First-principles data

Cu2CdSnO4 (P-3m1), under 1 GPa by LDA → computed band gap Eg 0.00 eV
PbGe2SiO8 (P3m1) by PBEsol → E_form -1.51 eV/atom